Calculated properties

[r2SCAN] Pd₃CaS₄ in Pm3̄n, #223: single-crystal elastic constant C11 = 169 GPa, single-crystal elastic constant C12 = 74.8 GPa, single-crystal elastic constant C44 = 27.7 GPa
[r2SCAN] CoTiSi in Pnma, #62: single-crystal elastic constant C11 = 308 GPa, single-crystal elastic constant C12 = 109 GPa, single-crystal elastic constant C13 = 126 GPa, single-crystal elastic constant C22 = 270 GPa, single-crystal elastic constant C23 = 156 GPa, single-crystal elastic constant C33 = 326 GPa
[r2SCAN] SrCuTe₂O₆ in C2/c, #15: single-crystal elastic constant C46 = 8.1 GPa
[r²SCAN+U] V2O3F3 in P1: single-crystal elastic constant C24 = -14.8 GPa, single-crystal elastic constant C25 = 0.2 GPa, single-crystal elastic constant C26 = 1.4 GPa, single-crystal elastic constant C34 = 7.2 GPa, single-crystal elastic constant C35 = -4.0 GPa, single-crystal elastic constant C36 = -5.6 GPa
[r²SCAN+rVV10] B2S2O9 in C2: single-crystal elastic constant C11 = 190 GPa, single-crystal elastic constant C12 = 35.7 GPa, single-crystal elastic constant C13 = 17.5 GPa, single-crystal elastic constant C22 = 140 GPa, single-crystal elastic constant C23 = 8.4 GPa, single-crystal elastic constant C33 = 35.2 GPa
[r2SCAN] Sr2CuRhO5 in Cmc21: single-crystal elastic constant C44 = 47.2 GPa, single-crystal elastic constant C55 = 58.9 GPa, single-crystal elastic constant C66 = 55.7 GPa
[r2SCAN] VHgTeO₆ in C2/c, #15: single-crystal elastic constant C46 = 8.9 GPa
[r2SCAN] In₇Cu₃ in Im3̄m, #229: single-crystal elastic constant C11 = 79.5 GPa, single-crystal elastic constant C12 = 57.2 GPa, single-crystal elastic constant C44 = 16.9 GPa
[r²SCAN+U] Cr₂BiSrO₆ in P1, #1: single-crystal elastic constant C24 = 0.1 GPa, single-crystal elastic constant C25 = 16.2 GPa, single-crystal elastic constant C26 = -5.3 GPa, single-crystal elastic constant C34 = -6.4 GPa, single-crystal elastic constant C35 = 10.6 GPa, single-crystal elastic constant C36 = -13.7 GPa
[r2SCAN] ScGeNbO6 in P42nm: single-crystal elastic constant C11 = 283 GPa, single-crystal elastic constant C12 = 178 GPa, single-crystal elastic constant C13 = 146 GPa, single-crystal elastic constant C33 = 480 GPa, single-crystal elastic constant C44 = 98.0 GPa, single-crystal elastic constant C66 = 213 GPa
[r2SCAN] PdV2S5 in C2/m: single-crystal elastic constant C46 = -1.1 GPa
[r²SCAN+U] CaFe3Si2O8(OH) in P21/c: single-crystal elastic constant C44 = 68.3 GPa, single-crystal elastic constant C55 = 56.5 GPa, single-crystal elastic constant C66 = 62.9 GPa, single-crystal elastic constant C15 = 6.9 GPa, single-crystal elastic constant C25 = 1.0 GPa, single-crystal elastic constant C35 = -0.7 GPa